DFT results

1. near-interface Ge vacancy in GeO2/Ge(001), 3.5 Å on the Ge side of interface 1, site bonded to 4 Ge atoms: HSE06 hybrid DFT (remark: one site in one model; one charge is only metastable; not converged with the cell's size; this method missed its lab check) Et − Ev (-2/-3), Ge 0.78 eV, Ec − E(-2/-3), Ge -0.12 eV, thermodynamic transition level ε(-2/-3) relative to the valence band maximum of amorphous GeO2 4.32 eV, trap depth below the conduction band of amorphous GeO2, -2/-3 transition 0.86 eV
2. O-vacancy–2H complex near the interface of a HfO2 overlayer on Ge(001), 0.4 Å deep in a-HfO2 from interface 1 (top (001) surface of Ge): HISS (remark: one site in one model; one charge is only metastable; the passivant doesn't stay bonded at the defect; includes a wider rearrangement of the stack; an unsure charge correction; the same calculation in HSE06 missed its lab check) Et − Ev (+4/+3), Ge -0.09 eV, Et − Ev (+4/+2), Ge -0.19 eV